Simulation summary

formula & symmetry & functional & mean distance from C to its 4 nearest neighbours [Å] \\
\hline
Si3CSn2 & Cm & DFT-PBEsol & 2.009 \\